{"compound": "gaseous NbCl4(OSiMe3)", "system": "name: tetrachloro(trimethylsiloxo)niobium", "method": "ωB97M-V//ωB97X-D3(BJ)", "energy change of the cation on relaxation from the neutral geometry [eV]": -1.10, "energy of the relaxed anion relative to the anion at the neutral geometry [eV]": -0.41}
{"compound": "gaseous GaMe3(py)", "system": "name: trimethyl(pyridine)gallium", "method": "ωB97M-V//ωB97X-D3(BJ)", "energy change of the cation on relaxation from the neutral geometry [eV]": -1.06, "energy of the relaxed anion relative to the anion at the neutral geometry [eV]": -0.30}
{"compound": "gaseous B(NH2)(NHtBu)2", "system": "name: aminobis(tert-butylamino)borane", "method": "ωB97M-V//ωB97X-D3(BJ)", "energy change of the cation on relaxation from the neutral geometry [eV]": -0.25}
{"compound": "gaseous MnCp(CO)(SMe2)", "system": "name: carbonyl(cyclopentadienyl)(dimethyl sulfide)manganese", "method": "ωB97M-V//ωB97X-D3(BJ)", "remark": "a ground state's spin is unsure", "energy change of the cation on relaxation from the neutral geometry [eV]": -0.43}